{"compound": "wurtzite boron nitride", "method": "HSE06", "calculated electronic band gap [eV]": 6.5, "observed": "BN (phase not stated): band gap 6.0 eV (indirect)"}
{"compound": "MoN", "space_group": "P63/mmc", "system": "+2% biaxial strain in the (0001) plane, other dimensions held", "method": "MACE-MPA-0 (machine-learned potential)", "remark": "without LO-TO splitting", "highest Γ-point phonon frequency [cm-1]": 586}
{"compound": "Pb₃Si", "space_group": "#115", "method": "SevenNet-0 (machine-learned potential)", "remark": "doubtful: it relaxed to a cell whose proportions differ from the given one's by over 8%", "formation energy per atom [eV/atom]": 0.4}
{"compound": "WSO6", "system": "sheet", "method": "PBE", "electronic density of states at the Fermi level N(E_F) [states/eV per atom]": 0.131}
{"compound": "HfZrTi4N6", "space_group": "C2/m", "system": "+0.8% uniaxial strain along [001]", "method": "r²SCAN", "longest Zr–X distance (X = first-shell neighbor) [Å]": 2.248, "average strain perpendicular to the loading direction [%]": -0.184}
{"compound": "MgLaLuO₄", "space_group": "#107", "system": "at 3 GPa", "method": "MACE-MPA-0 (machine-learned potential)", "average volume per atom [Å3/atom]": 12}
{"compound": "WMoN2", "space_group": "P-3m1", "system": "+2.4% biaxial strain in the (0001) plane", "method": "PBE", "ε_⊥ (normal to the (0001) plane) [%]": -1.408}
{"compound": "NbS2", "space_group": "P-3m1", "method": "PBE+D3(BJ)", "lowest q = 0 optical phonon frequency ν_opt (minus sign if imaginary) [cm-1]": 235.4}
{"compound": "MgNiO₂", "space_group": "#166", "method": "LDA", "remark": "doubtful: it includes the strain energy of another functional's geometry", "formation energy per atom [eV/atom]": -1.9}
{"compound": "MoTi3Si2Ge2", "space_group": "Pmm2", "method": "r²SCAN", "formation energy per atom [eV/atom]": -0.4}
{"compound": "beryllium (Be)", "space_group": "#194", "method": "PBE", "remark": "doubtful; without LO-TO splitting", "highest Γ-point phonon frequency [cm-1]": 792}
{"compound": "FeNi2O3", "space_group": "P-3m1", "method": "LDA", "total magnetic moment per atom [μ_B/atom]": 1.1}
{"compound": "Pb3ZrHf2O9", "space_group": "Cmmm", "method": "SevenNet-0 (machine-learned potential)", "formation energy per atom [eV/atom]": -2.5}
{"compound": "Pd₂SnGe", "space_group": "#31", "system": "-3% uniaxial strain along [100]", "method": "LDA", "calculated electronic band gap [eV]": 0.0}
{"compound": "InAlN2", "space_group": "P3m1", "system": "-2% biaxial strain in the (10-10) plane", "method": "HSE06@PBE", "calculated electronic band gap [eV]": 2.1, "observed": "Al0.5In0.5N (alloy, wurtzite, P63mc): optical gap 2.56 eV (film, sputtered on sapphire, degenerate n-type 10^20-10^21 cm-3, Burstein-Moss shifted)"}
{"compound": "NiAgCu₂", "space_group": "#10", "method": "PET-OMat-S (machine-learned potential)", "average volume per atom [Å3/atom]": 13}